Calculated properties

compound	symmetry	method	result
Ti2TaNi2Al5	P4/mbm	r2SCAN	shortest Ni–Al bond length 2.45 angstrom; shortest Ti–Ni bond length 2.49 angstrom; shortest Ta–Al bond length 2.74 angstrom
Sc6SiS4	Cmcm	r2SCAN	shortest Sc–S bond length 2.49 angstrom; shortest Sc–Si bond length 2.69 angstrom
orthorhombic Al2AmCmO6	Imm2	r2SCAN	shortest Al–O bond length 1.89 angstrom; dNN(Cm–O) 2.36 angstrom; shortest Am–O bond length 2.37 angstrom
monoclinic Pu2YTl3Se6	C2/m	r²SCAN+rVV10	shortest Y–Se bond length 2.87 angstrom; shortest Pu–Se bond length 2.92 angstrom; shortest Tl–Se bond length 3.29 angstrom
monoclinic C17H19Co	P21	r²SCAN+rVV10	shortest C–H bond length 1.08 angstrom; nearest-neighbour C–C distance 1.37 angstrom; shortest Co–C bond length 1.94 angstrom
monoclinic C10H12N4O3	P21	r²SCAN+rVV10	shortest H–O bond length 0.99 angstrom; shortest C–H bond length 1.08 angstrom; shortest C–N bond length 1.31 angstrom; shortest C–O bond length 1.39 angstrom; nearest-neighbour C–C distance 1.40 angstrom
beta-lithium aluminide	Fd-3m	r2SCAN	shortest Li–Al bond length 2.75 angstrom; nearest-neighbour Li–Li distance 2.75 angstrom
C26H36Br2N4O6	P-1	r²SCAN+rVV10	shortest H–O bond length 1.02 angstrom; shortest H–N bond length 1.03 angstrom; shortest C–H bond length 1.08 angstrom; shortest C–O bond length 1.22 angstrom; shortest C–N bond length 1.33 angstrom; nearest-neighbour C–C distance 1.38 angstrom
Ba5Mg4Ga4	I4/m	r2SCAN	shortest Mg–Ga bond length 2.82 angstrom; shortest Ba–Ga bond length 3.38 angstrom
monoclinic PdCaF4	P21/c	r2SCAN	shortest Pd–F bond length 2.15 angstrom; shortest Ca–F bond length 2.24 angstrom
orthorhombic Sn2CoY6	Imm2	r2SCAN	shortest Y–Co bond length 2.72 angstrom; shortest Y–Sn bond length 3.18 angstrom
WMoPt2	Pmm2	r2SCAN	nearest-neighbour Mo–Mo distance 2.73 angstrom; nearest-neighbour Pt–Pt distance 2.73 angstrom; nearest-neighbour W–W distance 2.73 angstrom
monoclinic Ru2Sc2Si2C	C2/m	r2SCAN	shortest Ru–C bond length 1.85 angstrom; shortest Ru–Si bond length 2.33 angstrom; shortest Sc–C bond length 2.52 angstrom
orthorhombic ReMg2LiN4	Pmn21	r2SCAN	shortest Re–N bond length 1.80 angstrom; shortest Mg–N bond length 2.05 angstrom; shortest Li–N bond length 2.09 angstrom
orthorhombic MgCaSi2	Pnma	r2SCAN	nearest-neighbour Si–Si distance 2.37 angstrom; shortest Mg–Si bond length 2.64 angstrom; shortest Ca–Si bond length 3.09 angstrom
monoclinic Ga3Au3Y	P21/m	r2SCAN	shortest Au–Ga bond length 2.55 angstrom; shortest Y–Au bond length 3.05 angstrom